Computed values

Compound & Space group & Method & Result \\
\hline
Y$_2$Rh$_{12}$Ge$_7$ & P$\bar{6}$ & DFT (r2SCAN) & resistivity times mean free path along worst axis 57.7 ×10⁻¹⁶ Ω m² \\
ScMg$_4$Zr$_2$ & I4/mmm & DFT (r2SCAN) & site moments (Sc) 0.28 μB; site moments (Zr) 0.07 μB \\